HSE06 on r²SCAN geometries predicts that a Zn atom (bonded to 5 O; to 4 O without the defect; 2.75 Å from the defect) at interstitial H (charge +1; as a hydroxyl; nearest metals Zn at 2.4 Å, Zn at 2.5 Å, Ga at 2.6 Å, Zn at 2.7 Å and Ga at 3.4 Å) in amorphous Ga-Zn oxide (Ga:Zn = 1:2) (remark: such values missed their lab check; a learned potential made the glass; includes a lasting rearrangement of the glass) has a quadrupole coupling C_Q of ⁶⁷Zn of -7.0 MHz.

HSE06 on r²SCAN geometries predicts that a Zn atom (bonded to 4 O; 3.57 Å from the defect) at interstitial H (charge -1; as H on metal; nearest metals Zn at 1.6 Å, Zn at 1.9 Å, Zn at 2.7 Å, Ga at 2.9 Å and Zn at 3.3 Å) in non-crystalline In–Ga–Zn oxide with [In]:[Ga]:[Zn] = 1:3:6 (remark: such values missed their lab check; a learned potential made the glass; usually not the lowest form at this charge; includes a lasting rearrangement of the glass) has a quadrupole coupling C_Q of ⁶⁷Zn of 34.9 MHz.

r²SCAN with semicore states gives a Zn atom (bonded to 5 O at 1.97 to 2.33 Å) in amorphous oxide of Ga and Zn in the atomic ratio 1:5 (pristine, quenched model 6) (remark: such values missed their lab check; a learned potential made the glass) a quadrupole coupling C_Q of ⁶⁷Zn of 26.7 MHz.

r2SCAN predicts that a Zn atom (bonded to 4 O; 2.56 Å from the defect) at an O vacancy holding one H (charge -1; as H on metal; the missing O was bonded to 2 In and 2 Zn; nearest metals In at 1.9 Å, Zn at 2.1 Å, Zn at 2.1 Å, In at 2.2 Å and Zn at 3.5 Å) in amorphous oxide of In and Zn in the atomic ratio 1:2 (remark: such values missed their lab check; a learned potential made the glass; it may ionize in a larger cell; metals trap two of the electrons, and in HSE06 such forms are almost never as stable as charge +1) has a quadrupole coupling C_Q of ⁶⁷Zn of -17.7 MHz and a field-gradient asymmetry η of 0.38.

r2SCAN gives a Zn atom (bonded to 4 O; 3.71 Å from the defect) at an O vacancy (charge 0; the missing O was bonded to 2 In and 1 Ga; nearest metals In at 1.6 Å, Ga at 1.7 Å, In at 2.4 Å, Zn at 3.3 Å and In at 3.6 Å) in amorphous In-Ga-Zn oxide (In:Ga:Zn = 5:1:6) (remark: such values missed their lab check; a learned potential made the glass; it may ionize in a larger cell) a quadrupole coupling C_Q of ⁶⁷Zn of 19.5 MHz and a field-gradient asymmetry η of 0.89.

r²SCAN with semicore states gives a Zn atom (bonded to 4 O at 1.92 to 2.04 Å) in a-InGaZnO4 (cooling rate 3 K/ps) (pristine, quenched model 6) (remark: such values missed their lab check; a learned potential made the glass) a quadrupole coupling C_Q of ⁶⁷Zn of 16.7 MHz.

LAK on r²SCAN geometries predicts that a Zn atom (bonded to 5 O at 2.02 to 2.12 Å) in amorphous oxide of In and Zn in the atomic ratio 2:1 (pristine, quenched model 7) (remark: such values missed their lab check; a learned potential made the glass) has a quadrupole coupling C_Q of ⁶⁷Zn of 19.0 MHz.

LAK on r²SCAN geometries gives a Zn atom (with a share of the trapped electrons; neighbours O at 1.95 and 1.95 Å; nearest metal In at 2.60 Å; 4.07 Å from the defect) at interstitial H (charge -1; as a hydroxyl; nearest metals Zn at 2.5 Å, Zn at 2.5 Å, Zn at 2.6 Å, Zn at 2.7 Å and In at 2.9 Å) in amorphous oxide of In and Zn in the atomic ratio 1:5 (remark: such values missed their lab check; a learned potential made the glass; it may ionize in a larger cell; metals trap two of the electrons, and in HSE06 such forms are almost never as stable as charge +1; includes a lasting rearrangement of the glass) a quadrupole coupling C_Q of ⁶⁷Zn of 39.9 MHz and a field-gradient asymmetry η of 0.42.

LAK on r²SCAN geometries predicts that a Zn atom (bonded to 4 O at 1.91 to 2.09 Å) in non-crystalline In–Ga–Zn oxide with [In]:[Ga]:[Zn] = 3:1:1 (pristine, quenched model 8) (remark: such values missed their lab check; a learned potential made the glass) has a quadrupole coupling C_Q of ⁶⁷Zn of 29.8 MHz.

LAK on r²SCAN geometries gives a Zn atom (bonded to 4 O; 2.92 Å from the defect) at an O vacancy with one H 2.1 Å away (charge -1; as H on metal; the missing O was bonded to 2 In and 2 Zn; the metals nearest to the vacant site are Zn at 1.7 Å, In at 2.0 Å, Zn at 2.3 Å, In at 2.6 Å and Zn at 2.6 Å) in amorphous oxide of In and Zn in the atomic ratio 1:3 (remark: such values missed their lab check; a learned potential made the glass; it may ionize in a larger cell; metals trap two of the electrons, and in HSE06 such forms are almost never as stable as charge +1) a quadrupole coupling C_Q of ⁶⁷Zn of -14.5 MHz.

LAK on r²SCAN geometries predicts that a Zn atom (bonded to 4 O at 1.85 to 2.03 Å) in non-crystalline In–Ga–Zn oxide with [In]:[Ga]:[Zn] = 4:1:1 (pristine, quenched model 7) (remark: such values missed their lab check; a learned potential made the glass) has a quadrupole coupling C_Q of ⁶⁷Zn of -27.0 MHz.

r²SCAN with semicore states gives a Zn atom (bonded to 5 O at 1.90 to 2.33 Å) in non-crystalline In–Ga–Zn oxide with [In]:[Ga]:[Zn] = 1:4:1 (pristine, quenched model 8) (remark: such values missed their lab check; a learned potential made the glass) a quadrupole coupling C_Q of ⁶⁷Zn of 41.1 MHz.

HSE06 on r²SCAN geometries predicts that a Zn atom (neighbours O at 1.91, 1.94, 1.97 and 2.47 Å; nearest metal Ga at 2.80 Å; 2.73 Å from the defect) at an O vacancy (charge +2; the missing O was bonded to 2 Ga and 1 Zn; nearest metals Ga at 2.0 Å, Ga at 2.4 Å, Zn at 2.7 Å, Ga at 3.5 Å and Ga at 3.7 Å) in amorphous oxide of Ga and Zn in the atomic ratio 1:1 (remark: such values missed their lab check; a learned potential made the glass) has a quadrupole coupling C_Q of ⁶⁷Zn of 39.1 MHz and a field-gradient asymmetry η of 0.49.

HSE06 on r²SCAN geometries predicts that a Zn atom (bonded to 4 O; 2.91 Å from the defect) at an O vacancy with one H 3.7 Å away (charge +1; as H on metal; the missing O was bonded to 3 In and 1 Zn; the metals nearest to the vacant site are Zn at 1.6 Å, In at 2.1 Å, In at 2.6 Å, Zn at 3.0 Å and In at 3.0 Å) in non-crystalline In–Ga–Zn oxide with [In]:[Ga]:[Zn] = 5:1:3 (remark: such values missed their lab check; a learned potential made the glass) has a quadrupole coupling C_Q of ⁶⁷Zn of -20.4 MHz.

r2SCAN gives a Zn atom (bonded to 5 O; to 4 O without the defect; 2.44 Å from the defect) at interstitial H (charge -1; as a hydroxyl; nearest metals Zn at 2.4 Å, Ga at 2.6 Å, In at 2.7 Å, In at 2.8 Å and Ga at 3.0 Å) in amorphous In-Ga-Zn oxide (In:Ga:Zn = 2:3:1) (remark: such values missed their lab check; a learned potential made the glass; it may ionize in a larger cell; metals trap two of the electrons, and in HSE06 such forms are almost never as stable as charge +1) a quadrupole coupling C_Q of ⁶⁷Zn of -26.8 MHz and a field-gradient asymmetry η of 0.86.

r2SCAN predicts that a Zn atom (bonded to 6 O; 3.93 Å from the defect) at an O vacancy holding one H (charge -1; as H on metal; the missing O was bonded to 3 In and 1 Zn; nearest metals In at 1.8 Å, In at 2.1 Å, Zn at 2.2 Å, In at 2.3 Å and Ga at 3.2 Å) in amorphous In-Ga-Zn oxide (In:Ga:Zn = 2:1:1) (remark: such values missed their lab check; a learned potential made the glass; it may ionize in a larger cell; metals trap two of the electrons, and in HSE06 such forms are almost never as stable as charge +1; the sign means little, as η is near 1) has a quadrupole coupling C_Q of ⁶⁷Zn of -13.1 MHz and a field-gradient asymmetry η of 0.93.